Pb2ZrRuO6 in C2/m
functional: PBE
ΔEf: -1.74 eV per atom